Within LAK on r2SCAN geometries, a Ga atom (neighbours O at 1.82, 1.82 and 1.87 Å; nearest metal Ga at 2.77 Å; 1.57 Å from the defect) with the most spin in its sphere at an O vacancy (charge +1; the missing O was bonded to 2 Ga and 1 Zn; nearest metals Ga at 1.6 Å, Ga at 1.8 Å, Zn at 2.0 Å, Zn at 3.1 Å and Ga at 3.7 Å) in low-density amorphous structure of InGaZnO4 at 5.24 grams per cubic centimetre (remark: a learned potential made the glass; this form is never the stable one in HSE06) is found to have a s-projected atomic spin population (PAW sphere) of 0.047 electrons, a p-electron spin moment of the atom within its PAW sphere of 0.087 electrons and a d contribution to the atomic spin moment inside the PAW sphere of 0.018 electrons.